According to r²SCAN ΔSCF on r²SCAN+rVV10 geometries, a Sn atom (in C8H26N4Sn; bonded to 4 N, and to O of the surface) of reacted Sn(NMe2)4 (turned into C8H26N4Sn (with H2 from the slab, on O)) on α-quartz SiO2(0001) with 9.7 geminal silanols per nm² (coverage 0.70 per nm²) (remark: its lab check passed, but had no case like this; its calibration, in a metal, may not carry over; other products may be lower) has a core-level Sn 3d5/2 binding energy (from the vacuum level of the adsorbate-free surface, calibrated to one measured line) of 492.98 eV. According to RPBE//rev-vdW-DF2, Al(C2H5)I2 adspecies on the Al termination of CuAl2(001) (theta phase) (remark: the same calculation in rev-vdW-DF2 missed its lab check on binding energies) has a harmonic free energy of adsorption at 10 Pa (200 °C) of 0.31 eV, a harmonic free energy of adsorption at 10 Pa (300 °C) of 0.59 eV and a harmonic free energy of adsorption at 10 Pa (400 °C) of 0.86 eV.